Calculated properties

Ge_{Zn} in zinc-blende ZnS (space group F-43m) (most stable geometry for each charge state) was studied in HSE06 (remark: not checked against measurements), where its E_f(strained) − E_f(unstrained) for q = +2 at E_F = E_VBM, hydrostatic ΔV/V_0 = -1.5% equals 75 meV, its E_f(strained) − E_f(unstrained) for q = +2 at E_F = E_VBM, hydrostatic ΔV/V_0 = +1.5% equals -74 meV, its E_form(ε_biax = -2%) − E_form(ε_biax = 0), (001) plane, q = +2, E_F = E_V equals 192 meV, its E_form(ε_biax = +2%) − E_form(ε_biax = 0), (001) plane, q = +2, E_F = E_V equals 104 meV, its formation energy change ΔE_form at the VBM for defect charge +2 (uniaxial stress ∥ [110], -1% strain) equals 104 meV and its formation energy change ΔE_form at the VBM for defect charge +2 (uniaxial stress ∥ [110], +1% strain) equals 30 meV.
Within r2SCAN, an O atom (bonded to 1 In, 1 Ga and 2 Zn; 3.29 Å from the defect) at an O vacancy holding one H (charge -1; as H on metal; the missing O was bonded to 1 In, 1 Ga and 2 Zn; nearest metals Ga at 1.2 Å, Ga at 1.7 Å, Ga at 2.8 Å, Zn at 3.0 Å and In at 3.3 Å) in amorphous InGaZnO4 (cooled at 3 K/ps) (remark: not checked against measurements; a learned potential made the glass; it may ionize in a larger cell; metals trap two of the electrons, and in HSE06 such forms are almost never as stable as charge +1; without the cell's charged background, about 0.2 eV higher per unit of positive charge; with the core hole its sign may differ) is found to have an initial-state ΔBE(O 1s) vs. the O mean in the defect-free film of 0.10 eV and an O 1s binding energy shift in the initial-state approximation, relative to the same atom without the defect of -0.21 eV.
Within scalar-relativistic r2SCAN, an isolated pair of neutral Cr and Br atoms (lowest electronic state found, classical scattering by the repulsive part of the potential, Cr striking Br at rest, by laboratory energy) (remark: not checked against measurements) is found to have a stopping cross section due to elastic nuclear collisions at 165 eV of 310 eV Å², a stopping cross section due to elastic nuclear collisions at 495 eV of 568 eV Å², a stopping cross section due to elastic nuclear collisions at 1651 eV of 979 eV Å² and a stopping cross section due to elastic nuclear collisions at 4952 eV of 1450 eV Å².
Within HSE06, Ba_{C} in 4H-carborundum (lattice site of multiplicity 2 and Wyckoff letter b, bonded to 4 Si, bond lengths averaging 1.88 Å) is found to have a nearest-neighbour Ba–Si distance, charge state -1 of 2.76 Å, a Ba off-site displacement, q = -1 of 0.07 Å, a nearest-neighbour Ba–Si distance, charge state -2 of 2.78 Å and a Ba off-site displacement, q = -2 of 0.04 Å.
A Ga atom (bonded to 5 O at 1.89 to 2.16 Å) in amorphous Ga-Zn oxide (Ga:Zn = 5:1) (defect-free, quenched sample 2) was studied in r2SCAN (remark: such values missed their lab check; a learned potential made the glass), where its nuclear quadrupole coupling constant C_Q of ⁷¹Ga equals -11.6 MHz and its asymmetry parameter of the nuclear quadrupole interaction equals 0.60.
the In_Ni defect 2.1 Å beneath the Al/Ni-terminated (110) surface of NiAl was studied in rev-vdW-DF2 (remark: metastable, as a structure with a displaced host atom lies over 1 eV lower), where its h_In above the clean-surface top atomic plane equals -1.89 Å, its distance of In from the ideal lattice position equals 0.25 Å, its d_min(In–Al) equals 2.64 Å, its d_min(In–Ni) equals 2.67 Å, its In Bader charge equals -0.64 e and its maximal displacement magnitude among host atoms equals 0.46 Å.
Within rev-vdW-DF2, In adatom on free-standing monolayer phosphorene (remark: depends on the cell's size; a carrier spreads over the cell; not checked against measurements) is found to have a binding energy of the free neutral atom to the sheet (positive if bound) of 1.89 eV.
gaseous SnH2Cl⁻ (singlet, anion of: chlorodihydridotin) was studied in ωB97X-D3(BJ), where its harmonic wave number ν̃ of vibration 1 of 6 in order of increasing energy equals 265 cm-1, its harmonic wave number ν̃ of vibration 2 of 6 in order of increasing energy equals 526 cm-1, its harmonic wave number ν̃ of vibration 3 of 6 in order of increasing energy equals 566 cm-1, its harmonic wave number ν̃ of vibration 4 of 6 in order of increasing energy equals 783 cm-1, its harmonic wave number ν̃ of vibration 5 of 6 in order of increasing energy equals 1624 cm-1 and its harmonic wave number ν̃ of vibration 6 of 6 in order of increasing energy equals 1629 cm-1.
An O atom (bonded to 3 In and 1 Zn at 2.07 to 2.24 Å) in amorphous In-Ga-Zn oxide (In:Ga:Zn = 2:1:3) (defect-free, quenched sample 1) was studied in HSE06 on r2SCAN geometries (remark: such values missed their lab check; a learned potential made the glass), where its ¹⁷O NMR quadrupolar coupling parameter C_Q equals 3.23 MHz.
Within PBEsol, the band of the bend of OH bonded to Ge (3 modes per cell) at the reacting site before the step O-H* + MoO2Cl2 → O-MoO2Cl* + HCl on Ge(100)-(2×1) surface made up of H–Ge–Ge–OH dimers with all OH groups on one side of the row (cell area 1.3 nm²) is found to have a harmonic vibrational frequency (intensity-weighted average) of 914 cm-1.
Within r2SCAN ΔSCF, an O atom (neighbours Ga at 1.84 Å (which has 5 O), Ga at 1.85 Å (3 O), Ga at 1.90 Å (5 O); 2.99 Å from the defect) at interstitial H (charge -1; as H on metal; nearest metals Ga at 1.5 Å, Ga at 2.7 Å, Ga at 2.9 Å, Ga at 3.1 Å and Ga at 3.4 Å) in am-Ga2O3 (remark: not checked against measurements; a learned potential made the glass; usually not the lowest form at this charge; without the cell's charged background, about 0.2 eV higher per unit of positive charge) is found to have a ΔE_B(O 1s) with respect to the pristine-film O average of -0.02 eV.
Within HSE06, Mo_{Cu} in cuprite (red copper oxide) (remark: spin-orbit coupling matters here, and is left out; less sure for a partly filled d or f shell) is found to have a (+/2+) thermodynamic transition level above the valence band edge of 0.55 eV, a (+/2+) thermodynamic transition level below the conduction band edge of 1.48 eV, a (0/+) thermodynamic transition level above the valence band edge of 0.89 eV, a (0/+) thermodynamic transition level below the conduction band edge of 1.15 eV, a (−/0) thermodynamic transition level above the valence band edge of 1.69 eV and a (−/0) thermodynamic transition level below the conduction band edge of 0.35 eV.